Computed values

compound & space group & theory & remark & highest zone-center phonon [cm⁻¹] \\
\hline
ReGe2 & No. 139 & GGA-PBEsol & without LO-TO splitting & 258 \\